Computed values

Pd2NiTi (space group P4/mmm), under 6 GPa pressure by TM -> density of states within about 0.2 eV of the Fermi level 0.454 states/eV per atom, mean Fermi velocity 2.233 10⁵ m/s